| crystal | symmetry | theory | result |
|---|---|---|---|
| η-W4Ni2C | - | DFT (r2SCAN) | plasma frequency 3.58 eV; rms Fermi velocity 3.43 ×10⁵ m/s; resistivity times mean free path 14.4 ×10⁻¹⁶ Ω m² |
| Zr6PtSe2 | P-62m | DFT (r2SCAN) | volume 20.2 Å³ per atom |
| rhombohedral Zr2Fe2Co15 | R-3m, no. 166 | DFT (r2SCAN) | volume 12.2 Å³ per atom |
| tetragonal Mg3Ag2Sn | P4/mmm, no. 123 | DFT (r2SCAN) | interband ε2 (0.5 eV) 75; interband ε2 (0.75 eV) 78; interband ε2 (1 eV) 44; interband ε2 (1.25 eV) 39; interband ε2 (1.5 eV) 23; interband ε2 (2 eV) 12 |
| monoclinic Rb2PaSb2S6 | C2/m, no. 12 | r2SCAN+rVV10 | mean electron effective mass 1.50 electron masses |
| Ba2(C2HO4)2(C2O4)·2H2O | P21/c | r2SCAN+rVV10 | distance to the next valence band 0.00 eV |
| KNaSrBr4 | Imma | r2SCAN+rVV10 shifted to the HSE06 gap | refractive index at 589 nm (along a) 1.68; refractive index at 589 nm (along b) 1.70; refractive index at 589 nm (along c) 1.70 |
| hexagonal ScPdPt | P63/mmc, no. 194 | DFT (r2SCAN) | field gradient Vzz (Sc) 2.07 ×10²¹ V/m²; field gradient's asymmetry (Sc) 0.00; quadrupole coupling size (Sc) 11.0 MHz; highest NQR line (Sc) 2.36 MHz; field gradient Vzz (Pd) 5.49 ×10²¹ V/m²; field gradient's asymmetry (Pd) 0.00 |
| monoclinic SnGe2I6 | C2/m, no. 12 | r2SCAN+rVV10 | mean Bader charge (Sn) 0.95 e; mean Bader charge (Ge) 0.75 e; mean Bader charge (I) -0.41 e |
| orthorhombic FrCrVF6 | Imma, no. 74 | r2SCAN+U | nearest neighbours (Cr–F) 1.92 Å; nearest neighbours (V–F) 2.05 Å; nearest neighbours (Fr–F) 3.09 Å |
| Hf3Pd4Al | P4/mmm | DFT (r2SCAN) | mean Bader charge (Hf) 1.53 e; mean Bader charge (Pd) -1.48 e; mean Bader charge (Al) 1.33 e |
| monoclinic La4O3N2 | C2/m, no. 12 | DFT (r2SCAN) | mean electron effective mass 1.10 electron masses |
| tetragonal Ca2Ni4GeSi3 | P-4m2, no. 115 | DFT (r2SCAN) | permittivity at 633 nm (ε1) -8.0; permittivity at 633 nm (ε2) 10 |
| monoclinic Sr6Sb2N | P21/c, no. 14 | r2SCAN+rVV10 | mean Bader charge (Sr) 1.22 e; mean Bader charge (Sb) -2.25 e; mean Bader charge (N) -2.00 e |
| tetragonal BaFeCl4 | I4122, no. 98 | r2SCAN+U+rVV10 shifted to the HSE06 gap | onset of direct absorption at 1 per μm 4.01 eV; calculated onset above band gap 0.36 eV; onset of direct absorption at 10 per μm 5.55 eV; direct absorption at 589 nm 0.00 per μm; efficiency of an ideal solar cell 0.5 μm thick by direct absorption 0.0 % |
| triclinic C20H22CdN8O6 | P-1, no. 2 | r2SCAN+rVV10 | elastic constant (C24) -4.6 GPa; elastic constant (C25) -2.3 GPa; elastic constant (C26) 0.7 GPa; elastic constant (C34) -4.1 GPa; elastic constant (C35) 4.1 GPa; elastic constant (C36) 0.2 GPa |